BaSrPdGa intermetallic (R3m) was studied in DFT-HSE06 (remark: without LO-TO splitting), where its top zone-centre optical mode equals 163 1/cm.
Mg4SSe3 (Pm-3m) (at a pressure of 9 GPa) was studied in DFT-r2SCAN (remark: without LO-TO splitting), where its top zone-centre optical mode equals 302 1/cm.
cadmium bismuth nitride (CdBi3N) (Pm-3m) was studied in AM05 (remark: without LO-TO splitting), where its top zone-centre optical mode equals 74 1/cm.
Ti4IrRh intermetallic (P4/mmm) was studied in HISS (remark: without LO-TO splitting), where its top zone-centre optical mode equals 401 1/cm.